r²SCAN+SOC gives Sn3Ge2Si7 (P3m1) ((11-20)-plane biaxial strain: -1%) a strain-induced change in total energy of 2.543 meV atom⁻¹ and a mean in-plane stress σ_∥ (positive = tensile) of -1.716 GPa.
r²SCAN+D3(BJ)-ATM predicts that α-NbO2 (I41/a) (+2.4% shear strain between [001] and [110]) has a strain-induced change in total energy of 1.923 meV atom⁻¹ and a σ_shear of 2.209 GPa.
PET-OMAD-S (machine-learned potential) gives NiPt3Si8 (Pm-3m) ((110)-plane biaxial strain: -1.2%) a strain-induced change in total energy of 1.989 meV atom⁻¹ and a mean in-plane stress σ_∥ (positive = tensile) of -1.762 GPa.
PET-OMat-S (machine-learned potential) predicts that AuBe5-type UNi5 (+4.5% (111) biaxial strain, out-of-plane dimension fixed) has a strain-induced change in total energy of 62.97 meV atom⁻¹ and a mean in-plane stress σ_∥ (positive = tensile) of 15.45 GPa.
rev-vdW-DF2 gives GaAlS3 (Cmc2_1) ((010)-plane biaxial strain: -0.75%) a strain-induced change in total energy of 1.365 meV atom⁻¹ and a mean in-plane stress σ_∥ (positive = tensile) of -1.375 GPa.
HSE12 gives Mg3Pd4Ga2 (P-3m1) ((0001)-plane biaxial strain: -1.2%) (remark: doubtful) a strain-induced change in total energy of 3.250 meV atom⁻¹.
r2SCAN gives Pt7Pb (Fm-3m) ((110)-plane biaxial strain: +1%) a strain-induced change in total energy of 2.203 meV atom⁻¹ and a mean in-plane stress σ_∥ (positive = tensile) of 2.381 GPa.
SevenNet-l3i5 (machine-learned potential) predicts that Na2Sc2As2O (I4/mmm) (uniaxial strain ε = +3.6% along [001]) has a strain-induced change in total energy of 5.017 meV atom⁻¹ and an applied uniaxial stress (σ > 0 for tension) of 1.978 GPa.